4H-CSi, defect pair of substitutional B on the C site and substitutional Ge on the Si site, 4H polytype, charge +1, spin 1, on the hexagonal site of Si and the quasi-cubic site of C, about C1 symmetry, nucleus: C with 4 Si at 1.89 to 1.90 Å, 3.04 Å from the atom with the most spin
functional: HSE06 hybrid DFT
remark: the ground state is unsure
isotropic ¹³C hyperfine coupling constant: 7.45 MHz
¹³C anisotropic hyperfine parameter b (A∥ = a + 2b): 5.67 MHz
Voronoi spin population of the atom: 0.115 electrons
net s-electron spin within the atom's projector augmented-wave sphere: 0.004 electrons
net p-electron spin within the atom's projector augmented-wave sphere: 0.071 electrons